{"formula": "Ti3In", "case": "(001) film, about 10 Å thick ({10-10} on the underlying hexagonal axes), with Al for the outermost In", "xc": "MS1", "WF [eV]": 4.00}
{"formula": "C₄Ta₃Ti", "sg": "R3̄m", "case": "(112̄0) surface, 4.7 Å thick", "xc": "optPBE-vdW", "remark": "doubtful: it includes the strain energy of another functional's geometry", "surface formation energy [J/m^2]": 3.66}
{"formula": "InPt₂SbTi₂", "sg": "I4̄2d", "case": "neutral titanium on the platinum site (TiPt), periodic cell with 24 atoms", "xc": "PBEsol", "calculated HOMO-LUMO gap [eV]": 0.000}
{"formula": "La3Sn4Bi", "sg": "I4/mcm", "case": "Ga substituting for Sn, 1 in 16", "xc": "PBEsol", "DOS near E_F (about ±0.4 eV) [states/eV per atom]": 0.576}
{"formula": "Zr2N2O", "sg": "C2/m", "case": "neutral Zr vacancy (5-fold site), 30-atom cell", "xc": "DD-r2SCANH", "calculated HOMO-LUMO gap [eV]": 1.568, "net magnetic moment of the simulation cell (spin only) [μB]": 2, "maximum local spin moment [μB]": 0.486}
{"formula": "HfMnRuTi", "sg": "F4̄3m", "xc": "PBEsol+DMFT", "largest local d moment surviving at long times in the paramagnet [μB]": 0.527, "maximum instantaneous local moment of a d shell [μB]": 1.947, "quasi-particle mass in units of the bare band mass": 1.393}
{"formula": "AgInSe₃Zn", "sg": "Cm", "xc": "HSE06", "ΔH_f [eV atom⁻¹]": -0.64}
{"formula": "Ruddlesden-Popper MoO₄Sr₂", "xc": "r2SCAN", "DOS near E_F (about ±0.4 eV) [states/eV per atom]": 0.355}
{"formula": "Br₄I₂PdRb₂", "sg": "I4/mmm", "case": "neutral iodine on the bromine site (IBr), periodic cell with 36 atoms", "xc": "B1WC", "calculated maximum gap around the Fermi energy [eV]": 1.257, "calculated HOMO-LUMO gap [eV]": 1.257}
{"formula": "ThRh2B2C", "sg": "I4/mmm", "xc": "PBEsol", "DOS near E_F (about ±0.2 eV) [states/eV per atom]": 0.194, "Hill shear modulus [GPa]": 72.67, "VRH-averaged elastic modulus E [GPa]": 197.8, "C11 [GPa]": 343.6, "C12 [GPa]": 191.9, "C13 [GPa]": 175.3}
{"formula": "Au₂GaSn₂", "sg": "Cmc2₁", "case": "(0 1 0) surface, 13.0 Å thick", "xc": "vdW-DF-cx", "DOS near E_F (about ±0.2 eV) [states/eV per atom]": 0.326}
{"formula": "AgBaGaMg", "sg": "R3m", "case": "neutral xenon at an interstitial site (Xeᵢ), periodic cell with 32 atoms", "xc": "r2SCAN", "DOS near E_F (about ±0.4 eV) [states/eV per atom]": 0.527}
{"formula": "BaMg2AuAg", "sg": "I4mm", "case": "Y substituting for Ba, 1 in 5", "xc": "PBEsol", "ΔE_sub [eV]": 0.24}
{"formula": "NbTa₁₁", "sg": "Cmmm", "case": "substitutional lead on the tantalum site (PbTa) (site 2 of 5), doped with 3.03% lead", "xc": "HSE06", "DOS near E_F (about ±0.4 eV) [states/eV per atom]": 0.905}
{"formula": "O₂SrTl₂", "sg": "R3̄m", "case": "sheet, 3 monolayers", "xc": "rVV10", "EA [eV]": 3.29}
{"formula": "GaO", "sg": "Immm", "xc": "PBEsol", "cell volume per atom [A^3/atom]": 13.4}
{"formula": "Pt3Sn", "sg": "P63/mmc", "case": "(0001) surface, 9.2 Å film", "xc": "PET-MAD-S 1.6 (machine-learned potential)", "surface formation energy [J/m^2]": 1.36}
{"formula": "Rh2O3(II)-type Fe₂O₃", "xc": "r2SCAN", "ΔH_f [eV atom⁻¹]": -1.48, "expt.": "Fe2O3 (R-3c): formation enthalpy = -824.2 kJ/mol"}
{"formula": "TeZn", "sg": "P6₄22", "case": "substitutional beryllium on the zinc site (BeZn), substituted fraction x = 1/12", "xc": "HSE06", "ΔE_sub [eV]": 0.56}
{"formula": "Ba2HgSbBi", "sg": "Cmc21", "case": "Se substituting for Sb, 1 in 6", "xc": "r2SCAN+rVV10", "remark": "doubtful: it includes the strain energy of another functional's geometry", "ΔE_sub [eV]": -1.61}
{"formula": "N₄YZr₄", "sg": "I4/m", "xc": "LDA", "remark": "doubtful: it includes the strain energy of another functional's geometry", "ΔH_f [eV atom⁻¹]": -1.95}
{"formula": "O₇V₂Y₂", "sg": "Fd3̄m", "case": "substitutional bismuth on the yttrium site (Bi_Y), substituted fraction x = 1/8", "xc": "PBEsol", "DOS near E_F (about ±0.4 eV) [states/eV per atom]": 0.443, "spin polarization ratio near the Fermi energy [%]": 97.40, "net magnetic moment of the simulation cell (spin only) [μB]": 8, "maximum local spin moment [μB]": 0.907}
{"formula": "BiCa₂Pd₉", "sg": "P4/mmm", "case": "neutral palladium vacancy (VPd) (site 2 of 4), vs. pure elements, 24 atoms/cell", "xc": "r2SCAN", "E_form [eV]": 0.92}
{"formula": "I₅K₂Mn", "sg": "I4mm", "case": "(1 0 0) surface, 12.5 Å thick", "xc": "r2SCAN+rVV10", "EA [eV]": 5.66}